TPSS run on NbPCl (P3m1) (remark: doubtful: it includes the strain energy of another functional's geometry) finished: ΔE_f = -0.53 eV atom⁻¹
rev-vdW-DF2 run on SbGaSe2Te (Cm) finished: ΔE_f = -0.26 eV atom⁻¹
PBE+D3(BJ) run on ilmenite-type ZnSiO3 (R-3) finished: ΔE_f = -2.18 eV atom⁻¹; vs experiment: ZnSiO3 (phase not stated): formation enthalpy = -294.6 kcal/mol (298 K)
DFT (r2SCAN) run on Pb3Zn3STe5 (P3m1) finished: ΔE_f = -0.42 eV atom⁻¹
DFT (LDA) run on HfTiTe4 (Pc) finished: ΔE_f = -0.57 eV atom⁻¹
MACE-MPA-0 (machine-learned potential) run on SnGeO4 (P-421m) finished: ΔE_f = -1.77 eV atom⁻¹
DFT-PBEsol run on GeSi3O8 (P321) finished: ΔE_f = -2.46 eV atom⁻¹
DFT (LDA) run on RuPt2NiSi4 (Pm) (remark: doubtful: it includes the strain energy of another functional's geometry) finished: ΔE_f = -0.68 eV atom⁻¹
DFT-PBEsol run on W6PtAg (Pm-3) finished: ΔE_f = 0.25 eV atom⁻¹
DFT-PBE run on Pb4CdSeTe4 (R3m) finished: ΔE_f = -0.41 eV atom⁻¹
DFT-PBE run on BP (Fm-3m) finished: ΔE_f = 0.64 eV atom⁻¹; vs experiment: BP (cubic, F-43m): formation enthalpy = -29 kcal/mol (295 K, from violet phosphorus)
PW91 run on Ag4CuNiGe2 (Pmm2) (remark: doubtful: it includes the strain energy of another functional's geometry) finished: ΔE_f = 0.11 eV atom⁻¹
DFT-PBEsol run on Be2Zn3S4Se (R3m) finished: ΔE_f = -0.84 eV atom⁻¹
MACE-MPA-0 (machine-learned potential) run on LiBiHf2O6 (I-42m) finished: ΔE_f = -2.77 eV atom⁻¹
PBE+U run on Na6Mn7O14 (R-3) finished: ΔE_f = -1.99 eV atom⁻¹
DFT-PBE run on ZnSiN2 (P-6m2) finished: ΔE_f = 0.07 eV atom⁻¹